| Crystal | Space group | Functional | Si–neighbour distance averaged over the 5 closest atoms [Å] | Ge–neighbour distance averaged over the 5 closest atoms [Å] |
|---|---|---|---|---|
| monoclinic ordered MgLaAgSi1.5Ge0.5 | C2 | r2SCAN | 2.604 | 2.657 |